formula; system; method; remark; ΔΦ [eV]
clean gold (111) surface; ordered monolayer of the phosphonic acid C11H25O4P (R-PO(OH)2 → RPO3H* + ½ H2, R = 11-hydroxyundecyl), 4.58 molecules/nm², 1 per cell; BEEF-vdW on rev-vdW-DF2 geometries; "this kind of calculation missed its lab check; such changes were mostly too negative; without the herringbone reconstruction"; -0.65